r2SCAN+SOC predicts that Ba2LaLuPd4P4 (space group C2/m) (remark: doubtful: it includes the strain energy of another functional's geometry) has a ΔH_mix relative to BaLaPd₂P₂ (P3̄m1) and BaLuPd₂P₂ (P3̄m1) of 15.25 meV per atom.